Simulation summary

crystal  space group  functional  remark  formation energy per atom [eV atom⁻¹]  expt.
TaNbWSe$_{6}$  Cm  r2SCAN+D3(BJ)-ATM  doubtful: it includes the strain energy of another functional's geometry  -0.85  -
Ta$_{3}$Ge$_{2}$Si$_{4}$  C2  GGA-PBE  -  -0.37  -
Co$_{2}$HfSi$_{2}$  I4/mmm  GGA-PBEsol  -  -0.84  -
HfMoC  P3m1  GGA-PBEsol  doubtful: it includes the strain energy of another functional's geometry  -0.47  -
AlGaB10N10As2  P1  r2SCAN+D3(BJ)  -  -0.96  -
BaMoAs$_{2}$O$_{8}$  C2/m  PW91  -  -1.66  -
SnPt$_{2}$S$_{2}$Se$_{4}$  C2  r2SCAN+D3(BJ)  -  -0.49  -
Cd$_{4}$Zn$_{4}$SeTe$_{7}$  Pm  LDA  doubtful: it includes the strain energy of another functional's geometry  -0.34  -
Y2ScAl2In3N8  Cmm2  optB88-vdW  doubtful: it includes the strain energy of another functional's geometry  -0.91  -
SnHf$_{2}$SiO$_{8}$  Imm2  SevenNet-l3i5 (machine-learned potential)  -  -2.72  -
Cd3SSeTe  Cm  PBE+D3  doubtful: it includes the strain energy of another functional's geometry  -0.57  -
BaPbSr2Hf4O12  I4/mmm  GGA-PBE  -  -3.15  -
beta-gallium sesquioxide  -  PBE+D4  doubtful: it includes the strain energy of another functional's geometry  -1.95  formation enthalpy -1080 kJ/mol (298 K)
monoclinic InGaAl₄P₄As₂  C2  r²SCAN  -  -0.61  -
HfZrGeTiO$_{8}$  I$\bar{4}$  r²SCAN  doubtful: it includes the strain energy of another functional's geometry  -3.23  -
CdBiS$_{2}$Cl  Pnma  GGA-PBEsol  -  -0.67  -
In$_{6}$As$_{3}$SbP$_{2}$  P31m  GGA-PBE  doubtful: it includes the strain energy of another functional's geometry  -0.19  -
1T-HfS2  P-3m1  optB88-vdW  doubtful: it includes the strain energy of another functional's geometry  -1.81  -
ordered Sr$_{0.75}$Ca$_{0.25}$  P6$_{3}$/mmc  r²SCAN  -  0.01  -
SnSi$_{2}$  I4$_{1}$/amd  PET-OMAD-S (machine-learned potential)  -  0.19  -
NaLiTa$_{2}$O$_{6}$  R3  LDA  doubtful: it includes the strain energy of another functional's geometry  -2.94  -
Tl3AsSe3  R3m  PET-OMAD-S (machine-learned potential)  -  -0.26  -
Ga3Al2P5  Cm  PET-OMAD-S (machine-learned potential)  -  -0.47  -
VWC  Pmn21  PET-OMat-S (machine-learned potential)  -  -0.34  -